{"formula": "bare Ru(0001)", "case": "reaction [C3H7O]* + HfCp(NMe2)3 → NMe2* + [C3H7O]Hf(C5H5)(NMe2)2 (HfCp(NMe2)3 = (cyclopentadienyl)tris(dimethylamido)hafnium) at a full inhibitor layer of isopropanol (bound by iPrOH → C3H7O* + ½ H2; 3.8 per nm²), 1.57 nm² cell", "xc": "optB88-vdW//r2SCAN+rVV10", "remark": "not checked against measurements", "energy of the adsorbed products relative to the separated reactants [eV]": -1.02}
{"formula": "sinoite (disilicon dinitride oxide)", "case": "point defect La_Si", "xc": "HSE06", "remark": "this charge state isn't settled", "nearest-neighbor La-O distance (charge state +3) [Å]": 2.17, "La displacement from the ideal lattice site, charge state +3 [Å]": 2.47, "nearest-neighbor La-O distance (charge state +1) [Å]": 2.13, "La displacement from the ideal lattice site, charge state +1 [Å]": 1.95, "nearest-neighbor La-O distance (charge state 0) [Å]": 2.12, "La displacement from the ideal lattice site, charge state 0 [Å]": 1.87}
{"formula": "scission of SiCl4* into SiCl3* and Cl* on the (011) face of PtSi terminated by Si (axes b < a < c)", "xc": "rev-vdW-DF2", "remark": "this method missed its lab check", "activation barrier relative to the adsorbed reactant [eV]": 0.52, "energy of the activated complex relative to the reactant in the gas phase [eV]": 0.13}
{"formula": "breaking of the germanium-germanium bond in Ge(GeH3)F2-GeH3 (a molecular model of germanium) by the OH⁻ ion in water", "case": "3 additional explicit water molecules, 1 M etchant, associative mechanism", "xc": "ωB97M-V/SMD//B3LYP-D4", "remark": "this method missed its lab check; no saddle was found, so a constrained structure stands in for it", "electronic energy ΔE of the first TS (formation of the germanium-oxygen bond) with the isolated reactants as zero [kJ/mol]": -29.7, "electronic energy of TS2 (Ge–Ge bond cleavage) relative to separated reactants [kJ/mol]": -14.2}